With r2SCAN with HSE06 band edges, we obtain for interstitial Ge in CaGeO3 perovskite (Pnma) (remark: further charges may be stable) a (2+/0) transition level below the conduction band of 0.31 eV.

With r2SCAN with HSE06 band edges, we obtain for an O-on-N antisite in Ag<sub>3</sub>NSeO<sub>3</sub> (R3c, no. 161) (remark: further charges may be stable; Its formation energy is below zero at every Fermi level, so either the crystal takes up this defect in bulk, or a competing phase that would limit it isn't listed) a (+/−) transition level below the conduction band of 0.49 eV.

Calculations on a La substitutional on Ba in double perovskite Ba<sub>2</sub>TmNbO<sub>6</sub> with r2SCAN with HSE06 band edges (remark: further charges may be stable; 4f levels left out) yield a (+/0) donor level below the conduction band of 0.39 eV.

With r2SCAN with HSE06 band edges, we obtain for an O vacancy in SrNb<sub>2</sub>O<sub>4</sub> (Pbcm, no. 57) (site 4d at 0.49 0.65 0.25) (remark: further charges may be stable) a (0/−) acceptor level below the conduction band of 0.42 eV.

With HSE06, we obtain for a Cl substitutional on O in lithium niobite (LiNbO<sub>2</sub>) a (0/−) acceptor level below the conduction band of 0.38 eV.

With r2SCAN with HSE06 band edges, we obtain for interstitial Ge in β-Ge3N4 (P63/m) (remark: further charges may be stable) a (+/0) donor level below the conduction band of 0.06 eV.

Calculations on an O vacancy in NdMoO<sub>4</sub>Br (P-1, no. 2) (site 2i at 0.18 0.51 0.46) with r2SCAN with HSE06 band edges (remark: 4f levels left out) yield a (+/0) donor level below the conduction band of 0.52 eV.

With DD-RSH-CAM, we obtain for S on F's site in SbO2F (Cc) (remark: further charges may be stable) a (+/0) donor level below the conduction band of 1.08 eV.

With r2SCAN with HSE06 band edges, we obtain for a Zr substitutional on La in orthorhombic LaInO<sub>3</sub> (remark: further charges may be stable) a (+/−) transition level below the conduction band of 0.04 eV.

With DD-RSH-CAM, we obtain for a H interstitial defect in HfTiO<sub>4</sub> (P2/c, no. 13) a (+/0) donor level below the conduction band of 1.42 eV and a (0/−) acceptor level below the conduction band of 0.65 eV.

With r2SCAN with HSE06 band edges, we obtain for interstitial Zn in ZnWO4 (P2/c) a (2+/+) double donor level below the conduction band of 0.68 eV.

Calculations on a Co substitutional on Pd in Ba<sub>2</sub>CaPd<sub>3</sub>O<sub>6</sub> (Fmmm, no. 69) (site 8g at 0.33 0 0) with r2SCAN with HSE06 band edges (remark: further charges may be stable) yield a (0/−) acceptor level below the conduction band of 0.71 eV.

With r2SCAN with HSE06 band edges, we obtain for a N substitutional on O in Ba<sub>2</sub>AlNbO<sub>6</sub> (Fm-3m, no. 225) a (0/−) acceptor level below the conduction band of 2.76 eV.

With r2SCAN+rVV10 with HSE06 band edges, we obtain for V on Sb's site in kermesite (Sb2OS2) (P-1) (site 2i at 0.04 0.67 0.13) (remark: further charges may be stable) a (2+/0) transition level below the conduction band of 0.70 eV.

With DD-RSH-CAM, we obtain for a vanadium substitutional on Te in beta-PbTeO<sub>3</sub> (remark: further charges may be stable) a (+/0) donor level below the conduction band of 1.76 eV and a (0/−) acceptor level below the conduction band of 0.79 eV.